NaNCO (R3m) (+1.2% biaxial strain in the (0001) plane) was studied in r²SCAN, where its strain normal to the (0001) plane equals -0.532 %. Within WC, In (Cmce) is found to have a density of states within about 0.4 eV of the Fermi level of 0.299 states/eV per atom. Within PBEsol, GaAlPSb (Pmm2) (-3.6% uniaxial strain along [010]) is found to have a transverse speed of sound in a polycrystal of 2.868 km/s and an elastic Debye temperature of 330.8 K. Within PET-OMat-S (machine-learned potential), TiNbAl₂ (I4/mmm) is found to have a bulk modulus of 129 GPa. Within HSE06@PBE, GaBP2 (P-4m2) is found to have a computed band gap of 1.0 eV. TaSiC₂ (P3m1) was studied in PBE, where its computed band gap equals 0.0 eV. BeZnSeTe (R3m) ((0001) biaxial strain, ε = -3%) was studied in PBEsol, where its strain normal to the (0001) plane equals 1.683 %. K2NiF4-type Ba₂SnO₄ (uniaxial [001] strain of +1.6%) was studied in GLLB-SC, where its hole mass (harmonic mean over directions) equals 1.821 m_e. Within LDA, Hf₂TaC₂N (P3̄m1) is found to have a volume of 11 Å³/atom. Within PBE, Ca4S3O (Pm-3m) (remark: doubtful: it includes the strain energy of another functional's geometry) is found to have an energy of mixing from CaO and CaS in the Fm-3m structure of 170.5 meV/atom. As measured, CsF (Fm-3m) has a bulk modulus of 23.89 GPa (NaCl structure, 298 K, from single-crystal elastic constants). rocksalt CsF was studied in SCAN, where its bulk modulus equals 28 GPa. Mg₂STe (P4̄m2) was studied in PBE, where its hole mass (harmonic mean over directions) equals 0.596 m_e.